DFT results

When Na2SbAsSeS3 in P1 is calculated with r2SCAN+rVV10, the calculated density is 3.55 g/cc, the decomposition energy (negative if stable) is 13 meV atom⁻¹ and the crystal binding energy relative to isolated atoms is 3.25 eV per atom.

We ran r²SCAN on InPF6 in R-3 and found that its calculated density is 3.74 g/cc, its decomposition energy (negative if stable) is 31 meV atom⁻¹ and its crystal binding energy relative to isolated atoms is 4.01 eV per atom.

When Ta8WRe3Au12 in P4mm is calculated with r2SCAN, with independent particles, the film extinction coefficient at 365 nm is 2.57 and the n_film(365 nm) is 2.56.

We ran r²SCAN on the (211) YTcRu surface in Amm2 and found that its specific surface energy is 2.04 J m⁻².